First-principles data

formula & space group & case & functional & remark & result \\
\hline
vitreous WO$_{3}$ & - & one H2 molecule, lowest-energy interstitial site of one cell, centre 2.9 Å from the nearest pristine host atom, shortest contact with the host H···O 2.67 Å & r2SCAN+rVV10 & not checked against measurements; a learned potential made the glass; its cells are open ones, with large voids; a structure isn't fully relaxed & gas insertion energy E$_{ins}$ (w.r.t. the free gas, negative for binding) -0.13 eV; ZPE term in the dissolution energy 0.07 eV \\
NbSi$_{2}$ & P6$_{2}$22 & substitutional W on the Nb site, element-rich limits at μ$_{i}$ = μ$_{i}$(pure element) or where a vacancy formation energy reaches zero, other compounds neglected & PBEsol on r2SCAN geometries & not checked against measurements & dissolution energy of W from bulk W (Nb-rich) 0.80 eV; dissolution energy of W from bulk W (Si-rich) -1.17 eV \\
RhSi & Pnma & substitutional Hf on the Si site & optB86b-vdW on r2SCAN geometries & not checked against measurements & dissolution energy of Hf with elemental bulk Hf and Si as reference states 1.17 eV \\
NiSi$_{2}$ & Fm$\bar{3}$m & substitutional Na on the Ni site, element-rich limits at μ$_{i}$ = μ$_{i}$(pure element) or where a vacancy formation energy reaches zero, other compounds neglected & r²SCAN & not checked against measurements & dissolution energy of Na from bulk Na (Ni-rich) 5.69 eV; dissolution energy of Na from bulk Na (Si-rich) 5.35 eV \\
an extra Ta atom in amorphous W50Si20N30 & - & relaxed from the largest voids, mean over sites & PBEsol on r2SCAN geometries & not checked against measurements; a learned potential made the glass; an estimate, as the glass settled further at some sites & formation energy in the Ta-rich limit (bulk Ta reference) -1.12 eV \\
Ta$_{2}$N & P$\bar{3}$1m & B bound to the Ta vacancy, B coordination: 5 Ta + 2 N, vacancy E$_{f}$ included, reference states: α-B (rhombohedral) and pure Ta & PBEsol on rescaled r2SCAN geometries & not checked against measurements; a site further from the vacancy may bind it more & heat of solution without zero-point correction 2.88 eV \\
TiTaN$_{2}$ & I4$_{1}$/amd & substitutional Cr on the Ti site, alloy with an ordered atomic arrangement & r²SCAN & not checked against measurements & dissolution energy of Cr with elemental bulk Cr and Ti as reference states 2.40 eV \\
vitreous Na$_{2}$Si$_{2}$O$_{5}$ & - & one He atom, lowest-energy interstitial site of one cell, centre 2.67 Å from the nearest pristine host atom, shortest contact with the host He···Na 2.67 Å & r2SCAN+rVV10 & not checked against measurements; a learned potential made the glass & gas insertion energy E$_{ins}$ (w.r.t. the free gas, negative for binding) -0.02 eV; ZPE term in the dissolution energy 0.02 eV \\
Ti$_{5}$Si$_{3}$ & P6$_{3}$/mcm & substitutional vanadium on the Si site & r²SCAN & not checked against measurements & dissolution energy of V with elemental bulk V and Si as reference states 3.08 eV \\
Co & Fm-3m & S trapped at a vacancy, ferromagnetic, S next to 12 Co, including the vacancy's formation, S taken from H2S with release of H2 & PBEsol on rescaled RPBE geometries & not checked against measurements; it has a very soft mode at the vacancy, so its vibrations are rough & ZPE-corrected solution energy (ZPE from RPBE) 0.24 eV \\
MoN & Pnma & B bound to the Mo vacancy, B coordination: 3 N, incl. E$_{f}$(V_Mo) vs. elemental Mo, B source: B$_{2}$H$_{6}$, H$_{2}$ released & RPBE on rescaled r2SCAN geometries & not checked against measurements; the defect's cell may have distorted, which slightly raises its energy & heat of solution without zero-point correction 1.62 eV; E$_{sol}$ incl. r2SCAN ZPE 1.34 eV \\
WN & Pm$\bar{3}$m & substitutional Os on the N site & RPBE on r2SCAN geometries & not checked against measurements & dissolution energy of Os with bulk Os and N$_{2}$ as reference states 2.97 eV \\